We ran MS2 on hexagonal ordered TiSe₁.₅Te₀.₅ [P6̄m2, No. 187] and found that its density of states N(E) averaged over approximately EF ± 0.4 eV is 0.542 states/eV per atom.
We ran HSE06 on CsLiZnS2 [C2/c] and found that its mean atomic volume is 23.6 Å³ per atom.